harmonic transition-state theory on rev-vdW-DF2 gives Hf(NH3)Cl2* → Hf(NH2)Cl2* + H* on Hf/N-terminated HfN(100) (remark: this method missed its lab check on barriers; the program warned about an electronic state; the barrier may be too low, as DFT didn't follow the whole path) a log10 of the forward rate constant in s⁻¹ at 200 °C of 7.0, a log10 of the forward rate constant in s⁻¹ at 300 °C of 7.9, a log10 of the forward rate constant in s⁻¹ at 400 °C of 8.5 and a log10(k_rev/s⁻¹) at 300 °C, per site at unit coverages of -0.4.